DFT results

r2SCAN+rVV10 gives polar orthorhombic (Pca21) HfO2 with Sr on 3.12% of the cation sites and compensating vacancies on 1.56% of the O sites (clamped to the polar phase's (111) plane at +3% biaxial strain, in its own lowest orientation, one quasi-random Hf31SrO63 cell) an effective coordination number (ECN) of Sr of 6.3, an average bond distance of Sr to its bonded neighbors of 2.458 angstrom, an effective coordination number (ECN) of Hf of 6.4, an average bond distance of Hf to its bonded neighbors of 2.136 angstrom, an effective coordination number (ECN) of O of 3.3 and an average bond distance of O to its bonded neighbors of 2.139 angstrom.
r2SCAN+rVV10 gives polar orthorhombic (Pca21) Hf0.5Zr0.5O2 with Sr on 3.12% of the cation sites and compensating vacancies on 1.56% of the O sites ((111) film at -1% biaxial strain, one quasi-random Zr16Hf15SrO63 cell) an effective coordination number (ECN) of Sr of 6.3, an average bond distance of Sr to its bonded neighbors of 2.434 angstrom, an effective coordination number (ECN) of Hf of 6.7, an average bond distance of Hf to its bonded neighbors of 2.122 angstrom, an effective coordination number (ECN) of Zr of 6.7 and an average bond distance of Zr to its bonded neighbors of 2.137 angstrom.
r2SCAN+rVV10 predicts that antipolar orthorhombic (Pbca) ZrO2 with Sr on 3.12% of the cation sites and compensating vacancies on 1.56% of the O sites (clamped to the polar phase's (111) plane at +2% biaxial strain, in its own lowest orientation, one quasi-random Zr31SrO63 cell) has an effective coordination number (ECN) of Sr of 6.6, an average bond distance of Sr to its bonded neighbors of 2.488 angstrom, an effective coordination number (ECN) of Zr of 6.6, an average bond distance of Zr to its bonded neighbors of 2.157 angstrom, an effective coordination number (ECN) of O of 3.3 and an average bond distance of O to its bonded neighbors of 2.158 angstrom.